Computed values

With r²SCAN+rVV10, we obtain for a Si atom (in Br3Si; bonded to 3 Br, and to 2 O of the surface) of reacted SiBr4 (split into Br3Si (on Hf and O) and Br (on Hf)) on hydroxylated monoclinic HfO2(-111), with 2.3 terminal OH and 2.3 bridging OH per nm² (coverage 0.76 per nm²) (remark: other products may be lower) a shortest bond length Si-Br of 2.30 Å, a longest bond length Si-Br of 2.32 Å, a shortest bond length Si-O (to the surface) of 1.69 Å, a longest bond length Si-O (to the surface) of 1.75 Å and a height above the adsorbate-free surface's top heavy atom of 0.7 Å.